r²SCAN+rVV10 predicts that the reaction Ge2H5* → GeH* + GeH4(g) (elimination from an adsorbed fragment; the group's GeH3 leaves with one of its own H atoms) at the two atoms of one dimer (Ge-Ge2H5 and Ge-H) on otherwise H-terminated Si(001)-(2×1) (surface supercell of 2.36 nm²) (remark: not checked against measurements) has a ΔE_rxn (separated products) of 1.63 eV, a surface reaction energy excluding product desorption of 1.42 eV and an E_des of the gaseous product of 0.22 eV.
ωB97M-V//ωB97X-D3(BJ) gives the gas-phase dissociation IrMeF⁻ (rearranged) → IrMe⁻ + F (remark: not checked against measurements; unsure, as CCSD(T) disagrees; includes a large, rough spin-orbit shift; a ground state's spin is unsure) a dissociation energy D_0 of 5.17 eV.
DFT (r2SCAN) predicts that an O atom (bonded to 2 In and 2 Zn; 3.61 Å from the defect) at interstitial H (charge +1; as a hydroxyl; nearest metals Zn at 2.7 Å, In at 2.7 Å, In at 2.9 Å, Zn at 3.0 Å and In at 3.2 Å) in amorphous In-Zn oxide (In:Zn = 2:1) (remark: not checked against measurements; a learned potential made the glass; without the cell's charged background, about 0.2 eV higher per unit of positive charge; with the core hole its sign may differ) has an O 1s binding energy shift in the initial-state approximation, relative to the O mean in the pristine film of 0.00 eV and an initial-state contribution to the O 1s binding energy shift, referenced to the same atom with no defect present of -0.07 eV.
BEEF-vdW on rev-vdW-DF2 geometries gives an ordered monolayer of the alkyne C14H26 (R-C≡CH → RCC* + ½ H2, R = dodecyl) on adsorbate-free TiN(100) (3.74 molecules/nm², 1 per cell) (remark: not checked against measurements) a reaction energy per molecule relative to the uncoated surface and gas-phase molecules (negative = favorable) of -1.08 eV and a substrate work function before coating of 3.15 eV.
rev-vdW-DF2 predicts that the band of the bend of OH bonded to Si (mixed with the Si-O stretch of OH bonded to Si; motion of the slab's own bonds; the higher in wavenumber of 2 such; 4 modes per cell) at the reacting site before the step O-H* + SiPh(OMe)3 → O-SiPh(OMe)2* + MeOH on SiO₂(101) (α-cristobalite, 4.9 single silanols/nm²) (simulation cell of 1.6 nm²) (remark: not checked against measurements) has an IIR per cell (E ⊥ surface) of 89 km/mol.
HSE06 on r²SCAN geometries predicts that Ge (Fd-3m) doped with 1.56 at.% substitutional Al (6.8×10²⁰ cm⁻³) (neutral dopants arranged periodically, fixed undoped r2SCAN cell, without spin-orbit interaction, Ec evaluated at L) (remark: not checked against measurements) has a number of mobile holes per impurity atom of 1.
HSE06 on r²SCAN+rVV10 geometries predicts that hexagonal WS₂ (2H, P63/mmc) with 6.25% As occupancy of the S site (2.3×10²¹ As atoms/cm³) (bulk layered compound, periodic impurities in the neutral charge state, lattice vectors from r2SCAN+rVV10 before doping, SOC off) (remark: this method missed its lab check) has a calculated Eg(charged) − Eg(neutral) for the undoped host with as many holes in jellium of -0.065 eV, a m*_opt (undoped host + jellium, same hole concentration) of 0.759 mₑ and an unscreened plasma energy of the pristine host with as many holes and a uniform compensating background charge of 2.04 eV.
ωB97M-V/SMD//B3LYP-D4 with no outer waters predicts that the aqueous species Ni(NH₂OH)₃(H₂O)₃²⁺ (octahedral, triplet, ligand bound by 3 amine N, protonated at O on N ×3; ligand, in any protonation state: hydroxylamine) has an IAO charge on Ni of 1.35 e, a mean intrinsic atomic orbital (IAO) charge per NH₂OH ligand of 0.14 e, a mean IAO partial charge on the H₂O ligands of 0.08 e, a partial charge on the most positive H atom from intrinsic atomic orbital analysis of 0.432 e and a Ni spin population of 1.72.